Simulation summary

| formula | system | functional | remark | result |
|---|---|---|---|---|
| Si(100)-(2×1) surface with every surface dimer terminated by one H per atom | etch step (*Ge)2(*GeH)SiH + H2O2(g) → (*Ge)(*GeH)SiH(OH) + *Ge(OH) (H2O2 breaking the Si-Ge back bond; Ge in place of three of the site's Si neighbours), A = 1.18 nm² per surface cell | ωB97M-V//r²SCAN+rVV10 | not checked against measurements | adsorption energy before reaction (negative if bound) -0.29 eV; reaction energy from the separated reactants to the product -3.76 eV |
| OH-terminated a-SiO2, 4.1 OH/nm² | etch step (*O)SiF3 + HF(g) → *OH + SiF4(g) (HF breaking the last Si-O back bond; once the site has reacted with 2 HF), initial Si site coordination: 3 F at 1.57/1.57/1.57 Å + 1 O at 1.59 Å, A_cell = 1.45 nm² | RPBE//r²SCAN+rVV10 | not checked against measurements; one patch of a glass that a learned potential made; one site of one small amorphous model; the surface is metastable, as it has a lower form | adsorption energy before reaction (negative if bound) -0.42 eV; net reaction energy including product desorption, relative to the separated reactants -0.23 eV; energy of reaction at the most favorable site found, from isolated reactants to desorbed products -0.26 eV; ΔE from separated reactants to adsorbed products, prior to desorption -0.02 eV |
| clean Ge/Si(001)-(2×1) surface with three Ge layers on top | reaction SiH2Cl2(g) → SiH2Cl* + Cl* (dissociative adsorption; the two halves go to facing atoms of two dimer rows) at whichever two nearby dimer atoms give the lowest path (bare Ge and bare Ge), lateral cell area of 2.36 nm² | RPBE//r²SCAN+rVV10 | not checked against measurements | adsorption energy before reaction (negative if bound) 0.19 eV; reaction energy relative to the separated reactants -0.28 eV |
| pristine InP(110) surface | reaction MoO2Cl2 → MoO2Cl* + Cl* (dissociative adsorption), lateral cell area of 1.47 nm² | rev-vdW-DF2//r²SCAN+rVV10 | not checked against measurements | adsorption energy before reaction (negative if bound) -1.34 eV; reaction energy relative to the separated reactants -1.72 eV |